Simulation summary

harmonic transition-state theory on rev-vdW-DF2 run on the reaction (Cp)* + O* → cyclo[CCHCHCHCH]* + OH* on Ru(10-15) (remark: this method missed its lab check on barriers) finished: log10 of the forward rate constant in site⁻¹ s⁻¹ at 200 °C and unit coverages = -0.9, log10 of the forward rate constant in site⁻¹ s⁻¹ at 300 °C and unit coverages = 1.5, log10 of the forward rate constant in site⁻¹ s⁻¹ at 400 °C and unit coverages = 3.3, base-10 logarithm of the per-site reverse rate constant in s⁻¹ at 300 °C and unit coverages = 1.6
harmonic transition-state theory on r2SCAN+rVV10//rev-vdW-DF2 run on the reaction MoO2Cl2* → MoOCl2* + O* on Mo(110) precovered with 7.1 CH3 per nm², 1.12 nm² cell (remark: the same calculation in rev-vdW-DF2 missed its lab check on clean surfaces' barriers; the saddle has no imaginary mode on a rigid slab; may be too fast, as any rise to the separated fragments isn't counted) finished: lg(k_fwd/s⁻¹) at 200 °C = 10.3, lg(k_fwd/s⁻¹) at 300 °C = 10.8, lg(k_fwd/s⁻¹) at 400 °C = 11.1, log10(s_r) at 300 °C, with s_r the reactive sticking coefficient without blocking by the layer = 0.0
harmonic transition-state theory on optB88-vdW//rev-vdW-DF2 run on the reaction Ti(NH3)* → Ti(NH2)* + H* on N/Ti-terminated TiN(100) (remark: the same calculation in rev-vdW-DF2 missed its lab check on barriers; the barrier may be too low, as DFT didn't follow the whole path) finished: lg(k_fwd/s⁻¹) at 200 °C = 9.4, lg(k_fwd/s⁻¹) at 300 °C = 10.0, lg(k_fwd/s⁻¹) at 400 °C = 10.5, base-10 logarithm of the per-site reverse rate constant in s⁻¹ at 300 °C and unit coverages = 5.2
harmonic transition-state theory on optB88-vdW//rev-vdW-DF2 run on elementary reaction Ti(N(CH3)2)Cl2* → TiCl2* + N(CH3)2* on the Al termination of Al3Ti(110) (remark: the same calculation in rev-vdW-DF2 missed its lab check on barriers) finished: lg(k_fwd/s⁻¹) at 200 °C = 3.3, lg(k_fwd/s⁻¹) at 300 °C = 5.0, lg(k_fwd/s⁻¹) at 400 °C = 6.2, base-10 logarithm of the per-site reverse rate constant in s⁻¹ at 300 °C and unit coverages = 6.7